Computed values

We ran HSE06+D3(BJ) on Sb2OSSe (space group No. 12) and found that its computed largest E_g near the Fermi energy is 1.635 eV and its computed energy gap between occupied and unoccupied states is 1.635 eV.
We ran r2SCAN+rVV10 on the neutral point defect Vac_N (site 1 of 2) in Zr8Ga4CN3 (space group No. 164) (vs. pure elements, 48 atoms/cell) and found that its defect formation enthalpy ΔH_f is 4.89 eV.
We ran HSE06 on a (10-10)-oriented slab of Mo2Zn (slab thickness ca. 12 Å, Miller indices {211} referred to the underlying cubic lattice) and found that its computed band gap is 0.00 eV.
When CaAg2SnGe (space group No. 63) is calculated with AM05 (remark: doubtful: it includes the strain energy of another functional's geometry), the E_f is -0.30 eV/atom.
When ordered Ba0.5Sr0.5PtIn2 (space group No. 2) is calculated with LDA, the N(E) within ~0.4 eV of E_F is 0.425 states/eV per atom.
We ran r2SCAN on the point defect Ag_In in corundum-type In2S3 (sublattice concentration 1/16) and found that its cell length a is 6.593 Å, its c is 17.71 Å, its average bond length at the dopant site (6 nearest neighbors) is 2.609 Å and its change in cell volume per atom is -0.345 %.
When the TiPd4(1 1 0) surface (space group No. 87) (13.1 Å slab) is calculated with HSE06, the computed band gap is 0.00 eV.
When Co3Pd (space group No. 187) is calculated with PBEsol, the cell length a is 2.569 Å, the c is 8.146 Å, the calculated density is 10.10 g/cc, the average distance from each atom to its closest neighbor is 2.456 Å and the average bond length from Pd to its 12 closest atoms is 2.595 Å.
When Li9Sb2As (space group No. 71) is calculated with r2SCAN, the m_e* is 0.37 m_0.
We ran PBEsol on the ordered AgCl0.5Br0.5(1 0 0) surface (space group No. 42) (11.2 Å slab) and found that its CBM depth below vacuum is 4.54 eV.
We ran r2SCAN on the point defect Br_Te in Li2PdTeO6 (space group No. 146) (sublattice concentration 1/4) and found that its total magnetic moment per cell is 1 μ_B and its largest local spin magnetic moment μ_spin is 0.213 μ_B.
Experimentally, bulk TiRh3 (Pm-3m) has a band gap of 0 eV (a metal, no gap). When the (10-11) surface of TiRh3 (space group P63/mmc) (9.5 Å film) is calculated with TASK, the computed band gap is 0.00 eV.
We ran HSE06 on the K2CuVS4(1 0 0) surface (space group No. 70) (4.0 Å slab) and found that its net magnetic moment μ is 0.25 Bohr magnetons per atom.
We ran HSE06 on the Ag2Al(1 0 0) surface (space group No. 129) (8.6 Å slab) and found that its N(E) within ~0.2 eV of E_F is 0.268 states/eV per atom.
When the ScTi2Ga4(1 0 1) surface (space group No. 139) (16.6 Å slab) is calculated with PET-OMat-S (machine-learned potential), the γ_surf is 1.29 J m⁻².
When Pb substituting for Ge in D019 Fe3Ge (space group P63/mmc) (1 in 6) is calculated with PBEsol, the substitution energy is 2.36 eV.
We ran WC on the MnAl(1 0 1) surface (space group No. 123) (12.8 Å slab) and found that its net magnetic moment μ is 1.19 Bohr magnetons per atom.
When the ordered Zr0.8Ti0.2Zn(1 1 0) surface (space group No. 123) (9.2 Å slab) is calculated with r2SCAN, the γ_surf is 1.86 J m⁻².
When the (100) surface of ScGeTaO6 (space group P42nm) (7.0 Å film) is calculated with r2SCAN, the ionization potential is 7.90 eV.
When the neutral point defect Hg_Si in Hg2SiTe4 (space group No. 121) (cell size N_atoms = 35) is calculated with r2SCAN, the mean radial displacement of the defect's first coordination shell (positive outward) is 0.288 Å and the maximum host-atom displacement is 0.292 Å.
We ran AM05 on a (100)-oriented slab of FePt2Ni8 (~12 Å thick, indexed on the ordered crystal's axes, outermost Pt replaced by Pd) and found that its N(E) within ~0.2 eV of E_F is 1.198 states/eV per atom, its spin polarization around the Fermi energy is -70.61 % and its largest local spin magnetic moment μ_spin is 2.712 μ_B.
We ran HSE06 on GaB4As5 (space group No. 44) and found that its computed lowest direct bandgap is 1.194 eV.
When N substituting for O (site 4 of 5) in LiC2H3O5 (space group P1) (1 in 20) is calculated with vdW-DF-cx, the total magnetic moment per cell is 1 μ_B and the largest local spin magnetic moment μ_spin is 0.282 μ_B.
When N substituting for C (site 5 of 7) in Ti3TaNb3C7 (space group R3m) (14.3% N) is calculated with PBEsol, the N(E) within ~0.4 eV of E_F is 0.324 states/eV per atom.
When the point defect Ti_Nb (site 1 of 5) in Nb14VPt (space group No. 123) (sublattice concentration 1/28) is calculated with MS-PBEl (remark: doubtful: it includes the strain energy of another functional's geometry), the substitution energy is 0.08 eV.
We ran rev-vdW-DF2 on BiAs5Sb2Se4Te8 (space group Pm) and found that its E_f is -0.07 eV/atom.
When a two-dimensional structure of ZrReSe4 (space group No. 12) (1 ML) is calculated with LDA (remark: doubtful: the cells may differ in a second way, such as a distortion that only some of them made, so their differences needn't come from the stated change), the N(E) within ~0.2 eV of E_F is 0.509 states/eV per atom.
When a neutral Cu vacancy in BaCaCuAl (space group R3m) (28-atom cell) is calculated with HSE06, the N(E) within ~0.4 eV of E_F is 0.772 states/eV per atom.
We ran PBEsol on the Li3SmBi2(10-10) surface (space group No. 164) (8.1 Å slab) and found that its net magnetic moment μ is 0.91 Bohr magnetons per atom.
We ran r2SCAN on the (001) surface of NaVF4 (space group P21/c) (7.3 Å film) and found that its largest local spin magnetic moment μ_spin is 1.605 μ_B.
When ZrPtIn (space group No. 216) is calculated with r2SCAN+SOC, the N(E) within ~0.4 eV of E_F is 1.159 states/eV per atom.
When the NiVO4(1 1 0) surface (space group No. 15) (13.6 Å slab) is calculated with PBEsol (remark: doubtful: the run may have ended in a false, metastable or unconverged electronic or spin state), the work function is 7.43 eV.